Simulation summary

formula; space group; system; measured; method; result
In4NP3; P-43m, No. 215; -; -; GGA-PBEsol; "ρ_calc 5.205 g cm⁻³; mean NN distance 2.346 Å; a-axis length 5.653 Å; average distance d_avg from P to the 4 nearest atoms 2.525 Å; average distance d_avg from N to the 4 nearest atoms 2.239 Å"
CuZn; P6_3/mmc, No. 194; -; CuZn (zhanghengite, Pm-3m): density 8.32 g/cm³ (calculated from X-ray cell); GGA-PBEsol; "ρ_calc 8.663 g cm⁻³; mean NN distance 2.565 Å; a-axis length 2.626 Å; unit-cell edge length c 8.276 Å; average Zn-site bond length (12 nearest neighbors) 2.595 Å"
B8P7N; P3m1; -; -; GGA-PBEsol; "ρ_calc 3.053 g cm⁻³; mean NN distance 1.834 Å; a-axis length 6.222 Å; unit-cell edge length c 5.147 Å; average distance d_avg from N to the 4 nearest atoms 1.675 Å; average distance d_avg from P to the 4 nearest atoms 1.953 Å"
O2Si; I4_1/amd, No. 141; -; O2Si (hexagonal quartz-like): density 2.65 g/cm³; GGA-PBEsol; "ρ_calc 3.844 g cm⁻³; mean NN distance 1.766 Å; a-axis length 3.501 Å; unit-cell edge length c 8.471 Å; closest interatomic contact involving silicon 1.766 Å"
c-AsB; -; -1.2% biaxial strain in the (110) plane; unstrained AsB (F-43m): density 5.22 g/cm³; GGA-PBEsol; "ρ_calc 5.319 g cm⁻³; mean NN distance 2.050 Å; min. As–1NN distance 2.050 Å; d_max from As to its first coordination shell 2.063 Å; lattice strain perpendicular to the (110) planes 0.396 %"
zinc blende InP; F-43m, No. 216; -1% biaxial strain in the (110) plane; unstrained InP (cubic -43m, F-43m): density 4787 kg/m³; GGA-PBEsol; "ρ_calc 4.821 g cm⁻³; mean NN distance 2.532 Å; min. P–1NN distance 2.532 Å; d_max from P to its first coordination shell 2.541 Å; lattice strain perpendicular to the (110) planes 0.737 %"
fcc Au; -; +1.5% biaxial strain in the (110) plane; unstrained Au (fcc, Fm-3m): density 19.32 g/cm³ (273 K); GGA-PBEsol; "ρ_calc 19.00 g cm⁻³; mean NN distance 2.836 Å; min. Au–1NN distance 2.836 Å; d_max from Au to its first coordination shell 2.930 Å; lattice strain perpendicular to the (110) planes -1.754 %"
CN2Pb; R-3m, No. 166; -; CN2Pb (Pnma): density 6.6 g/cm³ (293 K); GGA-PBEsol; "ρ_calc 6.043 g cm⁻³; mean NN distance 1.582 Å; a-axis length 3.926 Å; unit-cell edge length c 15.27 Å; average Pb-site bond length (6 nearest neighbors) 2.617 Å"
Li8TeS3; Pm-3m; -; -; GGA-PBEsol; "ρ_calc 2.301 g cm⁻³; mean NN distance 2.515 Å; a-axis length 5.863 Å; average distance d_avg from S to the 8 nearest atoms 2.503 Å; average distance d_avg from Te to the 8 nearest atoms 2.653 Å"
Cu2PtRh; I4/mmm, No. 139; -; -; GGA-PBEsol; "ρ_calc 13.65 g cm⁻³; mean NN distance 2.605 Å; a-axis length 3.822 Å; unit-cell edge length c 7.082 Å; average Cu-site bond length (12 nearest neighbors) 2.637 Å"
AlBN2; Pmc21; -; -; GGA-PBEsol; "ρ_calc 3.393 g cm⁻³; mean NN distance 1.657 Å; average distance d_avg from Al to the 4 nearest atoms 1.867 Å; average distance d_avg from B to the 4 nearest atoms 1.620 Å"
AgMg4Pd3Sb4; P-43m, No. 215; -; -; GGA-PBEsol; "ρ_calc 6.667 g cm⁻³; mean NN distance 2.724 Å; a-axis length 6.316 Å; average distance d_avg from Pd to the 8 nearest atoms 2.719 Å; average distance d_avg from Ag to the 8 nearest atoms 2.784 Å"
spinel GeMg2O4; -; +0.75% biaxial strain in the (001) plane; unstrained GeMg2O4 (spinel, Fd-3m): density 4.389 g/cm³ (single crystal, 298 K); GGA-PBEsol; "ρ_calc 4.328 g cm⁻³; mean NN distance 1.869 Å; min. Mg–1NN distance 2.059 Å; d_max from Mg to its first coordination shell 2.078 Å; lattice strain perpendicular to the (001) planes -0.619 %"
diamond cubic Sn; -; -0.5% biaxial strain in the (001) plane; unstrained Sn (gray, Fd-3m): density 5.76 g/cm³; GGA-PBEsol; "ρ_calc 5.688 g cm⁻³; mean NN distance 2.824 Å; min. Sn–1NN distance 2.824 Å; d_max from Sn to its first coordination shell 2.824 Å"
HfSe4Si; I4_1/amd, No. 141; -; -; r²SCAN; "ρ_calc 5.913 g cm⁻³; mean NN distance 2.347 Å; a-axis length 8.654 Å; unit-cell edge length c 7.836 Å; avg. 1NN shell distance (Se site) 2.264 Å"
RhRu5; R32, No. 155; -; -; GGA-PBEsol; "ρ_calc 12.62 g cm⁻³; mean NN distance 2.632 Å; a-axis length 4.661 Å; unit-cell edge length c 12.76 Å; average Rh-site bond length (12 nearest neighbors) 2.663 Å"